First-principles data

compound; functional; remark; result
amorphous Fe-B-Co-Ta (20 at.% B, 18 at.% Co and 8 at.% Ta, balance Fe); r2SCAN; a learned potential made the glass; "mass density 8.759 g cm⁻³; mean number of nearest neighbours 12.1; bond length averaged over all bonds 2.483 Å; ΔEf 0.0230 eV/atom"
amorphous zirconium titanium barium oxide (Zr0.51Ti0.32Ba0.17O1.83); r2SCAN with HSE06's shift; a learned potential made the glass; "calculated optical band gap (Tauc) 4.56 eV; n at 633 nm 2.127"